HSE06 on r²SCAN geometries predicts that an O atom (bonded to 2 In and 1 Ga; 2.42 Å from the defect) at interstitial H (charge -1; as H on metal; nearest metals In at 1.8 Å, Zn at 1.9 Å, Ga at 2.7 Å, In at 2.9 Å and In at 3.3 Å) in amorphous In-Ga-Zn oxide (In:Ga:Zn = 3:1:1) (remark: such values missed their lab check; a learned potential made the glass; usually not the lowest form at this charge) has a ¹⁷O quadrupole coupling C_Q (eQV_zz/h) of 5.63 MHz.

r²SCAN gives an O atom (bonded to 3 Ga; 3.01 Å from the defect) at an O vacancy (charge +2; the missing O was bonded to 1 In and 2 Ga; nearest metals Ga at 2.3 Å, In at 2.3 Å, Ga at 2.8 Å, Ga at 3.2 Å and Ga at 3.2 Å) in amorphous indium gallium zinc oxide with an atomic ratio of In:Ga:Zn = 1:3:2 (remark: such values missed their lab check; a learned potential made the glass) a ¹⁷O quadrupole coupling C_Q (eQV_zz/h) of 5.60 MHz and an asymmetry parameter η of the electric field gradient tensor of 0.30.

r²SCAN predicts that an O atom (neighbours In at 2.13 Å (which has 4 O), In at 2.25 Å (5 O), In at 2.27 Å (5 O), In at 2.39 Å (6 O), In at 2.63 Å (4 O); 3.08 Å from the defect) at an O vacancy holding one H (charge -1; as H on metal; the missing O was bonded to 2 In and 1 Zn; nearest metals In at 2.0 Å, Zn at 2.3 Å, In at 2.5 Å, Ga at 2.8 Å and Ga at 3.4 Å) in amorphous indium gallium zinc oxide with an atomic ratio of In:Ga:Zn = 3:2:1 (remark: such values missed their lab check; a learned potential made the glass; it may ionize in a larger cell; metals trap two of the electrons, and in HSE06 such forms are almost never as stable as charge +1; the sign means little, as η is near 1) has a ¹⁷O quadrupole coupling C_Q (eQV_zz/h) of -2.95 MHz and an asymmetry parameter η of the electric field gradient tensor of 0.93.

r²SCAN gives an O atom (bonded to 4 Zn; 3.04 Å from the defect) at an O vacancy holding one H (charge +1; as H on metal; the missing O was bonded to 1 Ga and 3 Zn; nearest metals Zn at 1.5 Å, Zn at 2.1 Å, Zn at 2.1 Å, Ga at 2.4 Å and Zn at 3.4 Å) in non-crystalline Ga-Zn oxide of metal composition Ga:Zn = 1:5 (remark: such values missed their lab check; a learned potential made the glass) a ¹⁷O quadrupole coupling C_Q (eQV_zz/h) of -3.59 MHz and an asymmetry parameter η of the electric field gradient tensor of 0.53.

LAK on r²SCAN geometries gives an O atom (bonded to 1 In, 1 Ga and 2 Zn; 3.07 Å from the defect) at interstitial H (charge +1; as a hydroxyl; nearest metals Ga at 2.4 Å, Zn at 2.4 Å, Zn at 2.5 Å, Zn at 2.8 Å and Ga at 2.9 Å) in amorphous InGaZnO4 (remark: such values missed their lab check; a learned potential made the glass; the sign means little, as η is near 1) a ¹⁷O quadrupole coupling C_Q (eQV_zz/h) of -3.13 MHz.

HSE06 on r²SCAN geometries predicts that an O atom (bonded to 3 Ga; 3.16 Å from the defect) at an O vacancy holding two H (charge +2; as one H on metal and a hydroxyl; the missing O was bonded to 3 Ga; nearest metals Ga at 1.8 Å, Ga at 1.8 Å, Ga at 2.6 Å, Ga at 3.1 Å and Ga at 3.5 Å) in non-crystalline Ga₂O₃ (remark: such values missed their lab check; a learned potential made the glass) has a ¹⁷O quadrupole coupling C_Q (eQV_zz/h) of 6.97 MHz.

HSE06 on r²SCAN geometries predicts that an O atom (bonded to 2 In and 2 Ga; 3.21 Å from the defect) at interstitial H (charge +1; as a hydroxyl; nearest metals In at 2.5 Å, Zn at 2.7 Å, In at 2.8 Å, Ga at 2.9 Å and In at 3.1 Å) in amorphous In-Ga-Zn oxide (In:Ga:Zn = 2:1:2) (remark: such values missed their lab check; a learned potential made the glass) has a ¹⁷O quadrupole coupling C_Q (eQV_zz/h) of 4.67 MHz.

HSE06 on r²SCAN geometries predicts that an O atom (bonded to 2 Ga and 1 Zn at 1.86 to 1.95 Å) in amorphous In-Ga-Zn oxide (In:Ga:Zn = 2:1:1) (defect-free, quenched sample 4) (remark: such values missed their lab check; a learned potential made the glass) has a ¹⁷O quadrupole coupling C_Q (eQV_zz/h) of 4.58 MHz.

r²SCAN gives an O atom (bonded to 4 In; 3.41 Å from the defect) at an O vacancy holding one H (charge -1; as H on metal; the missing O was bonded to 3 In; nearest metals In at 2.1 Å, In at 2.2 Å, In at 2.3 Å, In at 2.6 Å and In at 3.6 Å) in amorphous indium gallium zinc oxide with an atomic ratio of In:Ga:Zn = 10:1:1 (remark: such values missed their lab check; a learned potential made the glass; it may ionize in a larger cell; metals trap two of the electrons, and in HSE06 such forms are almost never as stable as charge +1) a ¹⁷O quadrupole coupling C_Q (eQV_zz/h) of 3.16 MHz and an asymmetry parameter η of the electric field gradient tensor of 0.17.

LAK on r²SCAN geometries gives an O atom (bonded to 1 In and 2 Ga; 3.04 Å from the defect) at an O vacancy (charge +2; the missing O was bonded to 3 Ga; nearest metals Ga at 2.1 Å, Ga at 2.6 Å, Ga at 2.7 Å, Ga at 3.1 Å and Ga at 3.4 Å) in non-crystalline In-Ga oxide of metal composition In:Ga = 1:5 (remark: such values missed their lab check; a learned potential made the glass; includes a lasting rearrangement of the glass) a ¹⁷O quadrupole coupling C_Q (eQV_zz/h) of 4.10 MHz.

r²SCAN predicts that an O atom (bonded to 2 In, 1 Ga and 1 Zn at 1.87 to 2.45 Å) in amorphous indium gallium zinc oxide with an atomic ratio of In:Ga:Zn = 3:1:2 (quenched sample no. 7, free of defects) (remark: such values missed their lab check; a learned potential made the glass) has a ¹⁷O quadrupole coupling C_Q (eQV_zz/h) of -2.97 MHz and an asymmetry parameter η of the electric field gradient tensor of 0.49.

r²SCAN predicts that an O atom (bonded to 1 In and 2 Ga; to 2 In and 2 Ga without the defect; 2.37 Å from the defect) at an O vacancy holding one H (charge +1; as H on metal; the missing O was bonded to 2 In and 1 Ga; nearest metals Ga at 1.7 Å, In at 2.1 Å, In at 3.3 Å, In at 3.5 Å and Ga at 3.6 Å) in amorphous In-Ga-Zn oxide (In:Ga:Zn = 2:3:1) (remark: such values missed their lab check; a learned potential made the glass) has a ¹⁷O quadrupole coupling C_Q (eQV_zz/h) of -2.46 MHz and an asymmetry parameter η of the electric field gradient tensor of 0.80.